First-principles data

rock-salt HfN (Fm-3m), neutral N vacancy, 32-atom cell, N-rich | PET-OMAD-S (machine-learned potential) | E_f: 3.25 eV
MgZn2O3 (Pmm2), neutral Zn-site vacancy (VZn) (site 1 of 3), pure-element reservoirs, 24-atom supercell | LAK (remark: doubtful: it includes the strain energy of another functional's geometry) | E_f: 6.38 eV
Si3CSn2 (P3m1), neutral C antisite on the Si site (CSi) (next to 1 C), pure-element reservoirs, 24-atom supercell | DFT-PBEsol | E_f: 2.05 eV
CeAl2 (Fd-3m), neutral Ce-on-Al antisite, 24-atom cell, Ce-rich | DFT-PBEsol | E_f: 1.10 eV
LiSbSn2O6 (R3), neutral Sn vacancy (site 2 of 2), 30-atom cell, from the pure elements | DFT-PBE (remark: doubtful) | E_f: 1.91 eV
ordered CoGe0.25Si0.75 (R3), neutral Co antisite on the Ge site (CoGe), pure-element reservoirs, 32-atom supercell | MACE-MPA-0 (machine-learned potential) | E_f: 0.67 eV
cesium aluminate (CsAlO2) (Fd-3m), neutral O-site vacancy (VO), pure-element reservoirs, 32-atom supercell | SevenNet-0 (machine-learned potential) | E_f: 6.78 eV
beta-silicon nitride (P63/m), neutral interstitial O (O_i), in the nitrogen-rich limit, using a cell of 28 atoms | PBE+D3(BJ) (remark: doubtful: it includes the strain energy of another functional's geometry) | E_f: 1.54 eV
β-lithium aluminide, neutral Al-site vacancy (VAl), in the aluminum-rich limit, using a cell of 32 atoms | DFT-PBEsol | E_f: 0.84 eV
InAlPAs (R3m), neutral Al vacancy, 28-atom cell, from the pure elements | DFT-r2SCAN (remark: doubtful: it includes the strain energy of another functional's geometry) | E_f: 4.83 eV
GaAlAsSb (R3m), neutral Al-on-Ga antisite, 28-atom cell, from the pure elements | PBE+D3(BJ) | E_f: -0.12 eV
ordered Ga0.5Al0.5N (Cm), neutral Ga-site vacancy (VGa) (site 2 of 3), pure-element reservoirs, 24-atom supercell | DFT-PBEsol | E_f: 7.67 eV
dinickel boride (Ni2B) (I4/mcm), neutral B-site vacancy (VB), in the boron-rich limit, using a cell of 24 atoms | DFT-PBE (remark: doubtful: it includes the strain energy of another functional's geometry) | E_f: 1.04 eV
ordered Ga0.5Al0.5P (Pmn21), neutral Ga-site vacancy (VGa), pure-element reservoirs, 32-atom supercell | DFT-PBE | E_f: 4.58 eV
Zr2GeSiO8 (I-4), neutral Zr-site vacancy (VZr) (site 2 of 2), pure-element reservoirs, 24-atom supercell | SevenNet-0 (machine-learned potential) | E_f: 15.99 eV
Ni8GeSi3 (Pm), neutral Ni vacancy (site 6 of 8), 24-atom cell, from the pure elements | DFT-r2SCAN (remark: doubtful: it includes the strain energy of another functional's geometry) | E_f: 0.80 eV
In2PSb (P3m1), neutral Sb vacancy (site 2 of 2), 32-atom cell, from the pure elements | MACE-MPA-0 (machine-learned potential) | E_f: 0.98 eV
WVSe4 (P-6m2), neutral V-on-W antisite, 24-atom cell, from the pure elements | PBE+D3(BJ) | E_f: -0.22 eV
aluminum antimonide (AlSb) (P3m1), neutral Al antisite on the Sb site (AlSb), +1% biaxial (0001) strain, 36-atom supercell, Al-rich conditions | PET-OMat-S (machine-learned potential) | E_f: 1.90 eV
Ti4InC2Sb (P-6m2), neutral Ti-on-Sb antisite, 32-atom cell, from the pure elements | DFT-r2SCAN (remark: doubtful: it includes the strain energy of another functional's geometry) | E_f: 0.72 eV
ordered AgBr0.75Cl0.25 (Pm-3m), neutral native Cl interstitial (Cl_i), pure-element reservoirs, 32-atom supercell | DFT-PBE | E_f: 0.54 eV
ZnGaPS (R3m), neutral P antisite on the S site (PS), pure-element reservoirs, 28-atom supercell | DFT-PBEsol | E_f: 2.03 eV
NaLiNb2O6 (R3), neutral Li antisite on the Nb site (LiNb) (site 1 of 2), pure-element reservoirs, 40-atom supercell | AM05 (remark: doubtful: it includes the strain energy of another functional's geometry) | E_f: 11.45 eV
In2AlAs2Sb (P3m1), neutral Sb vacancy, 24-atom cell, from the pure elements | DFT-PBEsol (remark: doubtful) | E_f: 1.68 eV